Q: What does HSE06 with spin–orbit coupling give for In<sub>0.125</sub>Al<sub>0.5625</sub>Ga<sub>0.3125</sub>N/Ga<sub>0.4375</sub>Al<sub>0.5625</sub>N, (0001) orientation, at the in-plane lattice constant of GaN?
A: The CBM of the second layer relative to the first layer is 0.410 eV, the calculated band gap E<sub>g</sub> of the first layer is 3.78 eV and the calculated band gap E<sub>g</sub> of the second layer is 4.22 eV.